Computed values

BEEF-vdW predicts that a (010)-oriented surface of Al2In2PSb3 (space group Cm, No. 8) (10.9 Å thick film) has an ionization potential of 5.11 eV.